First-principles data

| formula | space group | method | bulk elastic modulus [GPa] |
|---|---|---|---|
| SrSiP$_{2}$ | I$\bar{4}$2d, no. 122 | r2SCAN+rVV10 | 62 |